Calculations on the (110) facet of ordered Hf0.4Zr0.4Ti0.2N [I4mm] (6.7 Å film) with DFT (PBEsol) yield a work function of 2.37 eV.
Calculations on the (110) facet of Sc4Zr5 [I4/mmm] (20.2 Å film) with DFT-LDA yield a work function of 2.65 eV.